Computed values

## amorphous In-Ga-Zn-O (In:Ga:Zn = 3:2:1), O atom (neighbours Zn at 2.08 Å (which has 4 O), In at 2.15 Å (6 O), In at 2.18 Å (6 O), In at 2.23 Å (6 O); 2.7 Å from the defect) at an O vacancy (charge +2; the missing O was bonded to 1 Ga and 3 Zn; nearest metals Zn at 2.4 Å, Zn at 2.5 Å, Zn at 2.6 Å, Ga at 2.7 Å and In at 3.1 Å)
HSE06 ΔSCF on r²SCAN geometries results
remark: not checked against measurements; a learned potential made the glass; without the cell's charged background, about 0.2 eV higher per unit of positive charge
XPS chemical shift ΔE$_{b}$ of the O 1s level relative to its mean in the defect-free film: -0.11 eV

## all-amorphous HfO$_{2}$-on-Al$_{2}$O$_{3}$ stack, O atom (bonded to 1 H at 0.96 Å and 2 Al at 1.89 to 1.99 Å; bonded to the added H; 2.6 Å into the amorphous Al2O3 from the interface) at interstitial H (charge +1; 1.9 Å into the amorphous Al2O3 from the interface) in a stack
PBEsol ΔSCF on HSE06 geometries results
remark: atoms' shifts narrowly missed their lab check; one small model of the interface
O 1s core-level shift with respect to the mean binding energy in the interior of a-Al$_{2}$O$_{3}$ without the defect: 2.31 eV
oxygen 1s chemical shift excluding final-state screening, referred to the average photoemission line inside the amorphous Al$_{2}$O$_{3}$ film without the defect: 1.91 eV
core-hole relaxation contribution to the O 1s chemical shift vs. the defect-free a-Al$_{2}$O$_{3}$ interior average: 0.40 eV

## amorphous In-Ga-Zn oxide (In:Ga:Zn = 2:1:3), random atom, defect-free
r²SCAN ΔSCF results
remark: not checked against measurements; a learned potential made the glass
average O 1s binding energy shift of 56 sites with respect to the O average in the defect-free film: 0.02 eV
lowest of 56 site-resolved oxygen 1s binding-energy shifts, with the oxygen mean in the defect-free film taken as zero: -1.12 eV
O 1s binding energy minus its mean over O atoms in the defect-free film, highest of 56 sites: 0.82 eV
O 1s binding energy shift scatter (1σ, 56 sites): 0.40 eV
O 1s XPS binding energy shift from the oxygen average of the defect-free film, mean of the 3 sites coordinated to 1 Ga and 2 Zn: -0.06 eV
O 1s XPS binding energy shift from the oxygen average of the defect-free film, mean of the 3 sites coordinated to 1 Ga and 3 Zn: 0.38 eV

## rutile (titania), substitutional tantalum on the titanium site, charge +1, atom: O with 1 Ta at 1.97 Å and 2 Ti at 2.00 Å, 2.0 Å from the defect
HSE06 ΔSCF on r²SCAN geometries results
remark: such values missed their lab check
O 1s XPS chemical shift relative to the defect-free host: 0.26 eV

## amorphous In-Zn oxide (In:Zn = 2:1), O atom (neighbours In at 2.04 Å (which has 5 O), In at 2.16 Å (5 O), In at 2.17 Å (5 O)), defect-free, quenched sample 7
HSE06 ΔSCF on r²SCAN geometries results
remark: not checked against measurements; a learned potential made the glass
XPS chemical shift ΔE$_{b}$ of the O 1s level relative to its mean in the defect-free film: -0.10 eV

## HfO$_{2}$ (amorphous, bare surface), O atom (in C5H7O2; bonded to C, and to Hf of the surface; one of 2 alike) of reacted acetylacetone (enol) (split into C5H7O2 (on Hf) and H (on O)), coverage 0.84 per nm²
r²SCAN ΔSCF on r²SCAN+rVV10 geometries results
remark: not checked against measurements; one small patch, and a learned potential made the glass; other products may be lower
O 1s binding energy minus that of O bonded to C in gaseous acetylacetone: 0.40 eV
initial-state part of the O 1s shift (relative to O bonded to C in gaseous Hacac): 1.69 eV
final-state effect on the O 1s binding-energy shift with respect to O bonded to C in gaseous acetylacetone: -1.29 eV

## a-InGaO (In:Ga = 3:1), O atom (neighbours In at 2.12 Å (which has 5 O), In at 2.16 Å (5 O), In at 2.27 Å (5 O), In at 2.34 Å (4 O); 3.14 Å from the defect) at an O vacancy with one H 2.3 Å away (charge -1; as H on metal; the missing O was bonded to 4 In; the metals nearest to the vacant site are Ga at 1.6 Å, In at 2.2 Å, In at 2.3 Å, In at 2.6 Å and In at 3.7 Å)
r²SCAN ΔSCF results
remark: not checked against measurements; a learned potential made the glass; it may ionize in a larger cell; metals trap two of the electrons, and in HSE06 such forms are almost never as stable as charge +1; without the cell's charged background, about 0.2 eV higher per unit of positive charge
XPS chemical shift ΔE$_{b}$ of the O 1s level relative to its mean in the defect-free film: 0.08 eV

## a-GaZnO (Ga:Zn = 2:1), O atom (neighbours Ga at 1.93 Å (which has 4 O), Ga at 2.01 Å (4 O), Zn at 2.10 Å (4 O), Zn at 2.12 Å (4 O); 2.54 Å from the defect) at an O vacancy (charge +2; the missing O was bonded to 2 Ga and 1 Zn; nearest metals Ga at 2.0 Å, Ga at 2.4 Å, Zn at 2.9 Å, Ga at 3.0 Å and Zn at 3.7 Å)
LAK ΔSCF on r²SCAN geometries results
remark: not checked against measurements; a learned potential made the glass; includes a lasting rearrangement of the glass; without the cell's charged background, about 0.2 eV higher per unit of positive charge
XPS chemical shift ΔE$_{b}$ of the O 1s level relative to its mean in the defect-free film: 1.13 eV

## all-amorphous Al$_{2}$O$_{3}$-on-SiO$_{2}$ stack, O atom (bonded to 1 H at 0.98 Å and 2 Al at 1.80 to 1.81 Å; bonded to the added H; 0.5 Å into the amorphous SiO2 from the interface) at interstitial H (charge +1; 1.5 Å into the amorphous SiO2 from the interface) in a stack
HSE06 ΔSCF results
remark: atoms' shifts narrowly missed their lab check; one small model of the interface; includes a wider rearrangement of the stack
O 1s core-level shift (CLS) referenced to the same atom in the defect-free cell: 1.89 eV

## Pd(111) (clean surface), O atom (in OH; bonded to H, and to 2 Pd of the surface; donating an H bond to O) of reacted H2O2 (split into 2 × OH (on Pd)), coverage 0.95 per nm²
PBEsol ΔSCF on r²SCAN+rVV10 geometries results
remark: not checked against measurements; other products may be lower
O 1s CLS (ref. O bonded to H and O in gaseous H$_{2}$O$_{2}$, work function of the adsorbate-free surface added): -5.81 eV

## amorphous In-Ga-Zn-O (In:Ga:Zn = 3:1:1), O atom (neighbours Zn at 1.96 Å (which has 4 O), Zn at 2.05 Å (4 O), In at 2.15 Å (6 O), In at 2.21 Å (6 O)), defect-free, quenched sample 5
HSE06 ΔSCF on r²SCAN geometries results
remark: not checked against measurements; a learned potential made the glass
XPS chemical shift ΔE$_{b}$ of the O 1s level relative to its mean in the defect-free film: -0.48 eV

## cubic Sc2O3 (Ia-3), Al on Sc's site next to a vacancy of O, charge +2, on the Sc site with 6 O at 2.08 to 2.16 Å, atom: O with 1 Al at 1.92 Å and 3 Sc at 2.07 to 2.27 Å, 1.9 Å from the defect
PBEsol ΔSCF on r²SCAN geometries results
remark: such values missed their lab check
O 1s XPS chemical shift relative to the defect-free host: 0.68 eV

## monoclinic zirconium oxide (P2$_{1}$/c, monoclinic), lanthanum–germanium complex (La$_{Zr}$–Ge$_{Zr}$), charge -1, atom: O with 1 Ge at 1.83 Å, 1 Zr at 2.14 Å and 1 La at 2.34 Å, 1.8 Å from the defect
r²SCAN ΔSCF results
remark: such values missed their lab check
oxygen 1s core-electron binding energy minus its value at the same site in the defect-free lattice: -0.22 eV
ΔE$_{B}$(O 1s) relative to the perfect-crystal O site average: -0.44 eV
initial-state contribution to the O 1s core-level shift relative to the same site in the perfect crystal: -0.30 eV
final-state contribution to the O 1s core-level shift relative to the same site in the perfect crystal: 0.08 eV

## a-InGaO (In:Ga = 1:1), O atom (of a hydroxyl; neighbours In at 2.22 Å (which has 5 O), In at 2.23 Å (5 O), In at 2.23 Å (6 O); H at 1.019 Å; 1.02 Å from the defect) at interstitial H (charge +1; as a hydroxyl; nearest metals Ga at 2.4 Å, In at 2.6 Å, In at 2.6 Å, In at 2.7 Å and In at 2.9 Å)
LAK ΔSCF on r²SCAN geometries results
remark: a learned potential made the glass; without the cell's charged background, about 0.2 eV higher per unit of positive charge
XPS chemical shift ΔE$_{b}$ of the O 1s level relative to its mean in the defect-free film: 1.54 eV

## Al$_{2}$O$_{3}$/GaN(0001), added O atom (bonded to 4 Ga at 1.98 to 2.11 Å; 1.5 Å into the GaN from the interface at the Ga face (0001) of GaN) at an N vacancy with added O (charge +1; 1.5 Å into the GaN from the interface at the Ga face (0001) of GaN) in a stack
r²SCAN ΔSCF on HSE06 geometries results
remark: atoms' shifts narrowly missed their lab check; one small model of the interface; the glass has partly ordered; includes this model's interface dipole
O 1s core-level shift with respect to the mean binding energy in the interior of a-Al$_{2}$O$_{3}$ without the defect: 0.91 eV

## Al2O3 on In-terminated InP(001), O atom (bonded to 1 P at 1.54 Å and 1 Al at 1.79 Å with an angle of 119°; bonded to the added P; 0.7 Å into the amorphous Al2O3 from the interface) at P on In's site (charge +2; 0.4 Å into the InP from the interface) in a stack
HSE06 ΔSCF results
remark: atoms' shifts narrowly missed their lab check; one small model of the interface; includes a wider rearrangement of the stack; atoms move off their sites
O 1s core-level shift with respect to the mean binding energy in the interior of a-Al$_{2}$O$_{3}$ without the defect: 1.78 eV

## a-GaZnO (Ga:Zn = 1:5), O atom (of a hydroxyl; neighbours Zn at 1.97 Å (which has 4 O), Zn at 2.06 Å (3 O), Zn at 2.36 Å (5 O); H at 0.984 Å; 0.98 Å from the defect) at interstitial H (charge -1; as a hydroxyl; nearest metals Zn at 2.5 Å, Zn at 2.6 Å, Zn at 2.7 Å, Zn at 2.8 Å and Zn at 2.9 Å)
LAK ΔSCF on r²SCAN geometries results
remark: a learned potential made the glass; metals trap two of the electrons, and in HSE06 such forms are almost never as stable as charge +1; includes a lasting rearrangement of the glass; without the cell's charged background, about 0.2 eV higher per unit of positive charge
XPS chemical shift ΔE$_{b}$ of the O 1s level relative to its mean in the defect-free film: 1.02 eV

## Si(111) surface with each topmost Si atom capped by one CH$_{3}$, O atom (in HO2Ru; bonded to Ru, and to 2 Si of the surface) of reacted RuO4 (split into HORu (with H from the slab, on C) and 3 × O (on Si)), coverage 0.87 per nm²
PBEsol ΔSCF on r²SCAN+rVV10 geometries results
remark: not checked against measurements; other products may be lower
O 1s core-level shift (CLS) from the line of O bound to Ru in gas-phase RuO$_{4}$: -3.53 eV

## all-amorphous Al$_{2}$O$_{3}$-on-InGaZn$_{4}$O$_{7}$ stack, O atom (bonded to 2 Al at 1.79 to 1.81 Å and 1 Zn at 1.92 Å; bonded to the added Zn; 5.2 Å into the amorphous Al2O3 from the interface) at Zn on Al's site (charge -1; 5.2 Å into the amorphous Al2O3 from the interface) in a stack
r²SCAN ΔSCF on HSE06 geometries results
remark: atoms' shifts narrowly missed their lab check; one small model of the interface
O 1s core-level shift (CLS) referenced to the same atom in the defect-free cell: -1.14 eV

## pristine Cu$_{2}$O (111) facet, O atom (bonded to H and C; donating 2 H bonds to O) of intact adsorbed acetylacetone (enol), coverage 0.81 per nm²
HSE06 ΔSCF on r²SCAN+rVV10 geometries results
remark: not checked against measurements; another termination may be more stable; the surface is metastable, as it has a lower form; includes a rearrangement of the slab; less sure, as electrons probably drifted into a level that the hole pulls down
core-level O 1s binding-energy shift relative to O bonded to H and C in gaseous Hacac: 0.09 eV

## structural model 2 of SiO$_{2}$ on (111)-oriented Si, O atom (bonded to 2 Si at 1.61 to 1.66 Å with an angle of 140°; 3.8 Å from the defect's centre; at the interface) at a Si dangling bond (backed by three Si, a centre of the Pb family) (charge 0; spin moment 1 μB; 1.6 Å into the Si from the interface) in a stack
PBEsol ΔSCF on HSE06 geometries results
remark: atoms' shifts narrowly missed their lab check; one small model of the interface; the mean of any spin-split line
O 1s core-level shift (CLS) referenced to the same atom in the defect-free cell: -0.01 eV

## amorphous Al2O3 on amorphous In3GaZn2O8, O atom (bonded to 2 Al at 1.76 to 1.84 Å and 1 Ga at 1.80 Å; 2.8 Å from the defect's centre; 0.2 Å into the amorphous Al2O3 from the interface) at an O vacancy with added F (charge +1; 1.2 Å into the amorphous In3GaZn2O8 from the interface) in a stack
HSE06 ΔSCF results
remark: atoms' shifts narrowly missed their lab check; one small model of the interface
O 1s core-level shift (CLS) referenced to the same atom in the defect-free cell: 0.65 eV

## amorphous ZrO$_{2}$ film with TiN(001) top and bottom electrodes and 5.2 × 10¹⁴ cm⁻² of extra oxygen, O atom (bonded to 3 Zr at 2.00 to 2.25 Å; 1.9 Å from the defect's centre; 5.3 Å into the amorphous ZrO2 from the electrode's outer plane) at an O vacancy (4.1 Å into the amorphous ZrO2 from the electrode's outer plane) in a stack
PBEsol ΔSCF on r²SCAN geometries results
remark: atoms' shifts narrowly missed their lab check; one small model of the interface; includes a wider rearrangement of the stack; atoms move off their sites; a lower structure may be missing
O 1s core-level shift (CLS) referenced to the same atom in the defect-free cell: 0.37 eV
initial-state contribution to the O 1s core-level shift relative to the same atom without the defect: 0.43 eV
final-state (screening) contribution to the O 1s binding energy shift relative to the same atom in the defect-free structure: -0.06 eV

## zircon-type hafnium orthosilicate, vacancy–aluminum complex (V$_{O}$–Al$_{Si}$), charge +1, atom: O with 1 Al at 1.71 Å and 2 Hf at 2.03 to 2.27 Å, 1.7 Å from the defect
PBEsol ΔSCF on r²SCAN geometries results
remark: such values missed their lab check
O 1s XPS chemical shift relative to the defect-free host: -0.84 eV